When the reaction W-O + HCl → W-Cl + H-O of one molecule with one W-O bond in amorphous WO3 (at one 1.93 Å bond picked as typical, with the attacked W bonded to 6 O, and the leaving O to 2 W at an angle of 109° to the bond, with the molecule beside it, before it reacts) is calculated with r2SCAN+rVV10 (remark: a learned potential made the glass; its cells are open ones, with large voids), the internuclear distance r between the attacked tungsten and the leaving oxygen is 1.93 Å, the W···Cl separation of the attacked centre and the guest molecule's Cl is 4.34 Å, the interatomic distance between the reacting molecule's Cl and the migrating H is 1.29 Å and the distance of the transferred hydrogen atom from the leaving oxygen atom is 3.01 Å.